Computed values

rev-vdW-DF2 run on MoO2Cl2 adsorbed on bare TaC(100), coverage 0.78 per nm², intact finished: minimum O-Ta distance between adsorbate O and surface Ta = 2.02 Å
LDA run on (111)-oriented CaTiO3/CaZrO3 perovskite superlattice, layers 1 and 1 cation planes thick, unstressed P21/c cell, pseudo-cubic axes ordered a ≤ b ≤ c (remark: not checked against measurements) finished: lattice parameter a = 3.853 Å, unit-cell edge length b = 3.869 Å, c-axis length = 3.869 Å, V/Z = 57.64 Å^3, average bond angle at the anions bridging octahedra = 148.1 degrees, largest deviation of α, β or γ from 90° = 1.8 degrees
DD-RSH-CAM run on Ge4Se3S (P-1, No. 2), Mo_Ge center, ordered alloy, Wyckoff position 2i with 1 S and 2 Se neighbors at an average distance of 2.53 Å finished: q_max (stable charge states) = 1 e
HISS + transition-state theory with r2SCAN prefactors run on vacant O site in amorphous In–Ga–Zn oxide (In:Ga:Zn = 2:1:2), model 6 (161 atoms/cell) (remark: a learned potential made the glass; not checked against measurements; corrected for the glass's own relaxation) finished: lg(D0 / cm² s⁻¹), charge state +2, Arrhenius fit over 100–400 °C = -2.1
optB88-vdW//rev-vdW-DF2 run on SiH3SiH2SiH2 adsorbed on Si-terminated C54-TiSi2(111) precovered with 1.7 C6H6 per nm², 1.82 nm² cell (remark: the same calculation in rev-vdW-DF2 missed its lab check on clean surfaces; an adsorbed state may be short-lived; the clean surface's cell may differ in width) finished: ΔE_ads relative to the clean surface (positive = weaker adsorption) = -0.24 eV
r2SCAN ΔSCF on r2SCAN+rVV10 geometries run on clean (-111) face of HfO2 in the monoclinic phase, N atom (bonded to 2 C and Sn; one of 2 alike) of intact adsorbed Sn(NMe2)4, 0.76 nm⁻² coverage (remark: not checked against measurements) finished: N 1s core-level shift relative to N bonded to 2 C and Sn in gas-phase Sn(NMe2)4 = -0.94 eV, N 1s core-electron binding-energy shift excluding final-state relaxation, relative to N coordinated by 2 C and Sn in gas-phase Sn(NMe₂)₄ = -0.08 eV, final-state contribution to the N 1s core-level shift vs. N bonded to 2 C and Sn in gas-phase Sn(NMe2)4 = -0.86 eV
r2SCAN run on non-crystalline In–Ga–Zn oxide with [In]:[Ga]:[Zn] = 2:1:1, O atom (bonded to 1 In, 1 Ga and 1 Zn at 1.92 to 2.14 Å), no defects, quench #8 (remark: such values missed their lab check; a learned potential made the glass) finished: ¹⁷O QCC (C_Q) = 5.57 MHz, quadrupole asymmetry parameter η = 0.60
PBEsol on HSE06 geometries run on beta-Si3N4 (P63/m), Mg on Si's site next to P on Si's site, charge +1, spin 1, about C1 symmetry, nucleus: Si with 4 N at 1.71 to 1.74 Å, 4.57 Å from the atom with the most spin (remark: the isotropic part lacks core polarization) finished: isotropic hyperfine constant a(²⁹Si) = 6.13 MHz, A_dip(²⁹Si) (A∥ = A_iso + 2A_dip) = 0.07 MHz
r2SCAN+rVV10 run on otherwise H-covered Si(110), gain peak (mostly the Si-H stretch of SiH bonded to three Si) in the infrared difference spectrum (after less before, reacting groups only, field normal to the surface, 20 cm-1 line width) of the step GeCl4(g) → GeCl3* + Cl* (at two bonded surface atoms (bare Si and bare Si)), 1.3 nm² cell (remark: the product may have lower forms) finished: vibrational frequency in the harmonic approximation = 2188 cm^-1
r2SCAN on HSE06 geometries run on 2H-AlN, C_N-Ti_Al pair, charge -1, spin 1/2, about Cs symmetry, nucleus: Ti with 1 C at 1.93 Å and 3 N at 2.02 to 2.10 Å, part of the defect and with the most spin (remark: not checked against measurements; the sign means little, as η is near 1) finished: ⁴⁷Ti quadrupolar coupling constant = -30.6 MHz
r2SCAN+rVV10 run on layered hexagonal (held flat) AlN with Y on 8.33% of the cation sites, clamped to the wurtzite phase's (0001) plane at -3% biaxial strain, one quasi-random Al44Y4N48 cell (remark: not checked against measurements) finished: relative energy with respect to the wurtzite film = 624.1 meV per formula unit
PBEsol run on w-ZnO with 2.08% Sn and 2.08% compensating vacancies on the cation sublattice, 0 GPa, one Zn46SnO48 quasirandom supercell, spatially uniform +P to −P switching through P6_3/mmc (remark: the same calculation in r2SCAN+rVV10 missed its lab check; real films switch at far lower fields) finished: homogeneous-switching coercive field from the path's steepest slope, forward = 14.4 MV/cm, homogeneous-switching coercive field from the path's steepest slope, backward = 14.8 MV/cm
HSE06-D3(BJ)//r2SCAN+rVV10 run on GaAs(110) surface without adsorbates, reaction Ga(CH3)3(g) → Ga(CH3)2* + CH3* (dissociative adsorption; Ga(CH3)2 goes to the As atom and CH3 to the In atom) at two bonded surface atoms (bare In and bare As), 1.35 nm² supercell (remark: not checked against measurements; the adsorbed state is at another site) finished: E_ads before reaction (negative = bound) = -1.14 eV
HSE06 run on 4H-SiC, Se_C center, 4H polytype, charge +1, spin 1/2, on the hexagonal site of C, about Cs symmetry, nucleus: C with 4 Si at 1.84 to 1.89 Å, 1.84 Å from the atom with the most spin finished: carbon-13 contact hyperfine coupling = 49.9 MHz, axial component b of the carbon-13 hyperfine tensor (A∥ = a + 2b) = 0.94 MHz, atomic spin population (Voronoi partitioning) = 0.029 electrons, local s-channel spin population (PAW-sphere projection) = 0.007 electrons, p contribution to the site's PAW-sphere spin magnetisation = 0.002 electrons
PBE0-D3(BJ) on r2SCAN+rVV10 geometries run on amorphous SnO2, reaction Sn-O + HCl → Sn-Cl + H-O of one molecule with one Sn-O bond, at one 2.07 Å bond picked as typical, with the attacked Sn bonded to 5 O, and the leaving O to 3 Sn at angles of 113° and 128° to the bond (remark: a learned potential made the glass) finished: theoretical Eg (Γ point, unreacted cell without the molecule) = 2.87 eV
r2SCAN+rVV10 run on a shorted capacitor of tetragonal (P4mm) PbTiO3 (001) between Fe(001) electrodes, 17 cation planes thick, ending in TiO2, bcc Fe strained to fit the film, abrupt single-domain model (remark: this method missed its lab check; carriers spilled into the film in r2SCAN+rVV10, so barriers and fields reflect a pinned band edge, not the interface; includes any change in the interface's bonding) finished: effective electrode screening length (λ_eff) = 0.022 Å